Computed values

Calculations on In4AsPSb2 (space group #6) with DFT-r2SCAN (remark: doubtful: it includes the strain energy of another functional's geometry) yield a formation enthalpy of -0.29 eV atom⁻¹.
Calculations on CrNbSe4 (space group P-6m2) with DFT-PBE (remark: doubtful: it includes the strain energy of another functional's geometry) yield a formation enthalpy of -0.62 eV atom⁻¹.
With RPBE+D3, we obtain for In3GaAsSb3 (space group #8) (remark: doubtful: it includes the strain energy of another functional's geometry) a formation enthalpy of -0.17 eV atom⁻¹.
Calculations on As4MnOs2O14 (space group P-1) with PBE+U yield a formation enthalpy of -1.49 eV atom⁻¹.
With DFT-PBEsol, we obtain for HfTi2NbO8 (space group #44) a formation enthalpy of -3.13 eV atom⁻¹.
Calculations on CdSnPSb (space group R3m) with PBE+D3(BJ) yield a formation enthalpy of 0.00 eV atom⁻¹.
With MACE-MPA-0 (machine-learned potential), we obtain for MoFeCu2 (space group #47) a formation enthalpy of 0.26 eV atom⁻¹.
Calculations on Rh4SbAs (space group #166) with DFT-PBEsol yield a formation enthalpy of -0.34 eV atom⁻¹.
Calculations on Al4N3As (space group #38) with PBE+SOC (remark: doubtful: it includes the strain energy of another functional's geometry) yield a formation enthalpy of -0.88 eV atom⁻¹.
Calculations on CoIrAgCu (space group #156) with MACE-MPA-0 (machine-learned potential) yield a formation enthalpy of 0.20 eV atom⁻¹.
With DFT-PBE, we obtain for PbSn2C3 (space group P3m1) a formation enthalpy of 1.08 eV atom⁻¹.
Calculations on TaTi3Si4 (space group #6) with r2SCAN+rVV10 (remark: doubtful: it includes the strain energy of another functional's geometry) yield a formation enthalpy of -0.74 eV atom⁻¹.